K₃AgO [Pm3̄m, #221] by hybrid DFT (HSE06) => computed band gap 1.4 eV
SrYInTe3 [C2/m] by hybrid DFT (HSE06) => computed band gap 1.1 eV
NbOIBr [C2, #5] by hybrid DFT (HSE06) => computed band gap 1.6 eV
Bi₂Te₂Se [P3̄m1, #164] by rev-vdW-DF2 => computed band gap 0.3 eV; vs expt.: Bi2Te2Se (R-3m): band gap 0.29 eV (maximum of Bi2Te3-Bi2Se3 solid solutions, near this composition)
NbOSBr [C2/m, #12] by r2SCAN+rVV10 => computed band gap 0.8 eV
BaB2P4 [C2] by DD-r2SCANH with spin-orbit coupling => computed band gap 2.1 eV
LiSi₆S [C2/m, #12] by hybrid DFT (HSE06) => computed band gap 1.4 eV
Li₈GeO₆ [R3̄, #148] by hybrid DFT (HSE06) => computed band gap 6.2 eV